Computed values

crystal & symmetry & theory & mixing enthalpy with respect to P$\bar{4}$3m BeZn$_3$Te$_4$ and P$\bar{4}$3m BeMg$_3$Te$_4$ [meV per atom] \\
\hline
BeMg$_2$ZnTe$_4$ & P$\bar{4}$2m & r²SCAN0 & 10.68 \\